formula, symmetry, system, method, remark, result
Co₂ZrSi₂, I4/mmm, "cadmium at the cobalt position, x_Cd = 10%", HSE06, -, density of states within about 0.4 eV of the Fermi level 0.349 states/eV per atom
Ge₂Bi₂S₅, P-3m1, "2D form, 2-layer", TPSS, -, ionization potential 5.76 eV
YInV₂O₈, I-4m2, -, HSE06, -, lattice constant a 6.975 Å; lattice constant c 6.265 Å; density 4.725 g/cm³; mean distance to the nearest neighbour 1.785 Å; shortest distance between two atoms 1.691 Å
CaIr2B2, Fddd, "(010) surface, 4.6 Å film", HSE06, doubtful, density of states within about 0.2 eV of the Fermi level 0.259 states/eV per atom
pyroxene-type BiGaO₃, -, "(001) facet, 14.9 Å thick", vdW-DF, doubtful: it includes the strain energy of another functional's geometry, surface energy 1.32 J/m2
Ba₃Mn₂CoO₉, R3m, "neutral barium-site vacancy (site 2 of 3), 30-atom host supercell", HSE06, -, density of states within about 0.4 eV of the Fermi level 0.045 states/eV per atom; spin polarisation near the Fermi level -99.88 %; net spin moment of the cell 4 μB; largest spin moment on one atom 2.700 μB
ilmenite NiTiO3, R-3, "Ir substituting for Ti, 1 in 8", r2SCAN, not the ground state, net spin moment of the cell 15 μB; largest spin moment on one atom 1.629 μB
Pt₄PdZn₅, P4/mmm, "(110) facet, 8.0 Å thick", PET-MAD-S 1.6 (machine-learned potential), -, surface energy 1.63 J/m2
CrCl₂I, Cmcm, -, r²SCAN+rVV10, not the ground state; doubtful, hole mass (harmonic mean over directions) 3.519 m_e
TaAu₄, C2/m, "titanium at the tantalum position, 1 of 6 replaced", r2SCAN, doubtful: it includes the strain energy of another functional's geometry, substitution energy -1.69 eV
Bi₂Si₃O₉, P6₃/m, "rhodium at the bismuth position, 1 of 4 replaced", RS-DDH, -, computed widest gap near the Fermi level 4.841 eV; computed gap between filled and empty levels 4.841 eV
Mo₃S₅Te, -, "neutral molybdenum-site vacancy (next to 5 S and 1 Te) in a sheet, 27-atom host supercell", PBEsol, doubtful, work function 4.99 eV